Calculated properties

Q: What does r²SCAN give for W-B glass (37 at.% B, balance W) (remark: a learned potential made the glass; this method failed its lab check)?
A: The total thermal conductivity κ at 300 K is 5.01 W/(m K), the electron thermal conductivity at 300 K is 4.47 W/(m K) and the vibrational thermal conductivity at 300 K is 0.54 W/(m K).

Q: What does r²SCAN give for W-Al-Hf-Si glass (25 at.% Al, 15 at.% Hf and 15 at.% Si, balance W) (remark: a learned potential made the glass; some cells are partly ordered; this method failed its lab check)?
A: The total thermal conductivity κ at 300 K is 3.99 W/(m K), the electron thermal conductivity at 300 K is 3.59 W/(m K) and the vibrational thermal conductivity at 300 K is 0.40 W/(m K).

Task: estimate the r²SCAN result for amorphous Ni60Nb31Mo9 (remark: a learned potential made the glass; this method failed its lab check).
Answer: total thermal conductivity κ at 300 K 5.99 W/(m K), electron thermal conductivity at 300 K 5.15 W/(m K) and vibrational thermal conductivity at 300 K 0.84 W/(m K)

Q: What does r²SCAN give for amorphous W64Ta36 (remark: a learned potential made the glass; some cells are partly ordered; this method failed its lab check)?
A: The total thermal conductivity κ at 300 K is 5.79 W/(m K), the electron thermal conductivity at 300 K is 5.16 W/(m K) and the vibrational thermal conductivity at 300 K is 0.62 W/(m K).

Task: estimate the r²SCAN result for Ca-Zr-Mg-P glass (20 at.% Zr, 5 at.% Mg and 5 at.% P, balance Ca) (remark: a learned potential made the glass; the alloy has partly unmixed; this method failed its lab check).
Answer: total thermal conductivity κ at 300 K 6.18 W/(m K), electron thermal conductivity at 300 K 5.78 W/(m K) and vibrational thermal conductivity at 300 K 0.39 W/(m K)

Q: What does r²SCAN give for Mo-Y-Zr-Al glass (20 at.% Y, 17 at.% Zr and 12 at.% Al, balance Mo) (remark: a learned potential made the glass; this method failed its lab check)?
A: The total thermal conductivity κ at 300 K is 5.06 W/(m K), the electron thermal conductivity at 300 K is 4.52 W/(m K) and the vibrational thermal conductivity at 300 K is 0.53 W/(m K).

Task: estimate the r²SCAN result for amorphous W60B40 (remark: a learned potential made the glass; this method failed its lab check).
Answer: total thermal conductivity κ at 300 K 4.90 W/(m K), electron thermal conductivity at 300 K 4.36 W/(m K) and vibrational thermal conductivity at 300 K 0.54 W/(m K)

Task: estimate the r²SCAN result for amorphous Ni66Si34 (remark: a learned potential made the glass; this method failed its lab check).
Answer: total thermal conductivity κ at 300 K 5.76 W/(m K), electron thermal conductivity at 300 K 4.94 W/(m K) and vibrational thermal conductivity at 300 K 0.82 W/(m K)

Q: What does r²SCAN give for amorphous Mo68Ni18P14 (remark: a learned potential made the glass; this method failed its lab check)?
A: The total thermal conductivity κ at 300 K is 6.08 W/(m K), the electron thermal conductivity at 300 K is 5.34 W/(m K) and the vibrational thermal conductivity at 300 K is 0.74 W/(m K).

Task: estimate the r²SCAN result for amorphous Nb70Si30 (remark: a learned potential made the glass; this method failed its lab check).
Answer: total thermal conductivity κ at 300 K 4.88 W/(m K), electron thermal conductivity at 300 K 4.26 W/(m K) and vibrational thermal conductivity at 300 K 0.62 W/(m K)

Task: estimate the r²SCAN result for amorphous Pd40Cu30P20Ni10 (remark: a learned potential made the glass; this method failed its lab check).
Answer: total thermal conductivity κ at 300 K 5.18 W/(m K), electron thermal conductivity at 300 K 4.61 W/(m K) and vibrational thermal conductivity at 300 K 0.57 W/(m K)

Task: estimate the r²SCAN result for Zr-B-Si glass (13 at.% B and 8 at.% Si, balance Zr) (remark: a learned potential made the glass; this method failed its lab check).
Answer: total thermal conductivity κ at 300 K 4.69 W/(m K), electron thermal conductivity at 300 K 4.15 W/(m K) and vibrational thermal conductivity at 300 K 0.55 W/(m K)

Task: estimate the r²SCAN result for Ti-N-Si glass (25 at.% N and 20 at.% Si, balance Ti) (remark: a learned potential made the glass; this method failed its lab check).
Answer: total thermal conductivity κ at 300 K 4.01 W/(m K), electron thermal conductivity at 300 K 3.21 W/(m K) and vibrational thermal conductivity at 300 K 0.80 W/(m K)

Task: estimate the r²SCAN result for Ni-Y-Si glass (36 at.% Y and 8 at.% Si, balance Ni) (remark: a learned potential made the glass; this method failed its lab check).
Answer: total thermal conductivity κ at 300 K 4.44 W/(m K), electron thermal conductivity at 300 K 3.91 W/(m K) and vibrational thermal conductivity at 300 K 0.53 W/(m K)

Q: What does r²SCAN give for amorphous Ni57.5Nb42.5 (remark: a learned potential made the glass; this method failed its lab check)?
A: The total thermal conductivity κ at 300 K is 5.76 W/(m K), the electron thermal conductivity at 300 K is 4.94 W/(m K) and the vibrational thermal conductivity at 300 K is 0.82 W/(m K).

Q: What does r²SCAN give for Ni-Pt-P glass (31 at.% Pt and 25 at.% P, balance Ni) (remark: a learned potential made the glass; this method failed its lab check)?
A: The total thermal conductivity κ at 300 K is 5.46 W/(m K), the electron thermal conductivity at 300 K is 5.01 W/(m K) and the vibrational thermal conductivity at 300 K is 0.45 W/(m K).